Calculated properties

Calculations on the reaction O-SiH3* + OH → O-SiH2(OH)* + H (ligand's substitution by a radical; following O-H* + SiH3(NiPr2) → O-SiH3* + HNiPr2; the grafted Si is bonded to one O of the surface) on hydroxylated α-cristobalite SiO₂(101) (single silanols, 4.9 OH/nm²) (1.63 nm² cell) with r2SCAN+rVV10 (remark: not checked against measurements; no saddle was found) yield a forward energy barrier from the beginning of the minimum-energy path of 0.00 eV and an overall barrier height including desorption, max(Ej − Ei) over all states i and later states j of 0.10 eV.

Calculations on AlH₃Cl on η2-CuAl(001), Al/Cu termination, axes chosen so that b < c < a with rev-vdW-DF2 yield a d_min(Al–Cu), adsorbate Al to surface Cu of 2.62 angstrom, a shortest Al(adsorbate)–Al(surface) bond length of 2.70 angstrom, a d_min(H–Al), adsorbate H to surface Al of 1.69 angstrom, a d_Al–Cl of the adsorbed species of 2.13 angstrom and a maximum Al-H bond length within the adsorbate of 1.83 angstrom.

With DFT-r2SCAN, we obtain for an O atom (bonded to 3 Ga; 3.33 Å from the defect) at an O vacancy holding one H (charge +1; as H on metal; the missing O was bonded to 1 Ga and 3 Zn; nearest metals Zn at 1.8 Å, Zn at 1.9 Å, Zn at 2.8 Å, Ga at 3.0 Å and Zn at 3.2 Å) in amorphous Ga-Zn oxide (Ga:Zn = 1:2) (remark: not checked against measurements; a learned potential made the glass; includes a lasting rearrangement of the glass; without the cell's charged background, about 0.2 eV higher per unit of positive charge; with the core hole its sign may differ) an O 1s binding energy shift without final-state effects, relative to the O average in the defect-free film of 1.00 eV and an initial-state oxygen 1s core-electron binding energy minus that of the same atom without the defect of 0.09 eV.

Calculations on an iron interstitial (Feᵢ) in cubic Al₄Sb₃As in P4̄3m (an ordered alloy) with r2SCAN+rVV10 yield a net atomic charge of Fe from Bader analysis, defect charge state +1 of 0.32 e and a net atomic charge of Fe from Bader analysis, defect charge state 0 of 0.02 e.

With HISS, we obtain for cadmium-site ruthenium (Ru_Cd) in cadmium telluride (CdTe) (net spin 3 μB at charge +1 and 4 μB at charge 0, in a metastable form at charge +1) (remark: a lower electronic state was found; one charge would lose its carrier to a band) a mass-weighted atomic displacement between the relaxed +1 and 0 charge states of 4.57 amu^½ Å and a maximum atomic displacement between charge states +1 and 0 of 0.15 angstrom.

Calculations on carbon-site chlorine (Cl_C) in 4H-silicon carbide (4H polytype, hexagonal (h) C site, neutral, 1 unpaired electron) with DFT-r2SCAN yield a Cl off-centering distance d_off of 0.01 angstrom.

Calculations on the sodium-sodium pair (Na_Zn–Na_Zn) in zinc(II) oxide (ZnO) (charge -1, spin 1/2, about Cs symmetry, nucleus: Zn with 4 O at 1.94 to 1.98 Å, 1.98 Å from the atom with the most spin, mean of 2 alike) with DFT-HSE06 yield a quadrupole coupling constant of ⁶⁷Zn of 16.8 MHz, an asymmetry of the EFG tensor of 0.51, a net spin within the atom's Voronoi cell of 0.005 electrons, a local s-channel spin population (PAW-sphere projection) of -0.004 electrons, a p-projected spin magnetization within the atom's PAW sphere of -0.007 electrons and a d-orbital spin population in the atom's PAW sphere of 0.016 electrons.

Calculations on aluminum-site vanadium in tetragonal Ru₂Al₃ in I4/mmm (the lowest of the inequivalent sites, rich limits set by the pure elements or spontaneous vacancies, ignoring other compounds) with PBEsol on r2SCAN geometries (remark: not checked against measurements) yield a solution energy of V under Ru-rich conditions, relative to bulk V of -0.64 eV and a solution energy of V under Al-rich conditions, relative to bulk V of 0.48 eV.

Calculations on a molybdenum substitutional (Mo_C) in cubic carbon (C) in Fd3̄m (charge 0, spin 1, about Td symmetry, nucleus: C with 4 C at 1.52 to 1.54 Å, 5.07 Å from the atom with the most spin, mean of 12 alike) with r2SCAN on HSE06 geometries yield a net spin within the atom's Voronoi cell of 0.001 electrons.

With RPBE//rev-vdW-DF2, we obtain for the conversion of one adsorbed H₂O₂ to 2 adsorbed OH species on the rhodium (111) surface precovered by CO at an areal density of 9.9 per nm² (1.01 nm² cell) (remark: the clean surface's value is doubtful) a change in transition-state energy from the clean surface, with both energies relative to the gas of 0.63 eV.

Calculations on Sr on Hf's site next to W on Hf's site in HfZrO4 in Pc (an ordered alloy, in its lowest form at each charge) with DD-r2SCAN (remark: not checked against measurements) yield a charge-state -2 relaxation volume, Fermi level pinned to the valence band edge of 12.8 Å3 and a defect relaxation volume in charge state -2 at EF = E_CBM of 8.5 Å3.

With DFT-r2SCAN, we obtain for the carbon-carbon pair (C_N–C_N) in orthorhombic disilicon dinitride oxide (Si₂N₂O) in Cmc2₁ (in its lowest form at each charge) (remark: not checked against measurements) a charge-state -1 relaxation volume, Fermi level pinned to the valence band edge of 12.6 Å3 and a defect relaxation volume in charge state -1 at EF = E_CBM of 2.0 Å3.

With DFT-HSE06, we obtain for the calcium-arsenic pair (Ca_Ga–As_N) in gallium(III) nitride (GaN) (charge +2, spin 1/2, about C1 symmetry, nucleus: As with 1 N at 1.88 Å and 2 Ga at 2.36 to 2.38 Å, part of the defect and with the most spin) (remark: the isotropic part lacks core polarization; in a test radical the isotropic part was over 25% off the all-electron value) an A_iso(⁷⁵As) of 98.7 MHz and an axial hyperfine interaction parameter b for ⁷⁵As (where A∥ = a + 2b) of 180 MHz.

Calculations on an ordered monolayer of the phosphonic acid C12H27O3P (R-PO(OH)2 → RPO3H* + H*, R = dodecyl, H* on a surface anion) on pristine RuO₂(110) (3.4 molecules per nm², 2 per cell) with optB88-vdW on rev-vdW-DF2 geometries (remark: this kind of calculation missed its lab check; r2SCAN+rVV10's magnetism here may be an artefact; such changes were mostly too negative; noisy by about 0.05 eV; a proton has passed between the heads, so the equation gives their average form; without spin, though the layer may be magnetic) yield a work function shift ΔΦ on coating of -0.42 eV.

Calculations on rhenium diffusion via vacancies in trigonal tantalum hemicarbide (Ta₂C) in P3̄m1 (on Ta's site, paired with a vacancy of Ta) with RPBE on r2SCAN geometries (remark: the same calculation in r2SCAN missed its lab check; a structure wasn't relaxed in its final electronic state) yield an activation energy for diffusion with a frozen-in vacancy concentration of 3.54 eV.

With DFT-HSE06, we obtain for the copper-silicon pair (Cuᵢ–Si_Hf) in baddeleyite-type hafnia (charge 0, spin 1/2, about C1 symmetry, nucleus: Si with 3 O at 1.64 to 1.67 Å, 1 Cu at 2.16 Å and 1 Hf at 2.85 Å, part of the defect, 2.16 Å from the atom with the most spin) a net spin within the atom's Voronoi cell of 0.290 electrons, a local s-channel spin population (PAW-sphere projection) of 0.086 electrons, a p-projected spin magnetization within the atom's PAW sphere of 0.098 electrons and a d-orbital spin population in the atom's PAW sphere of 0.006 electrons.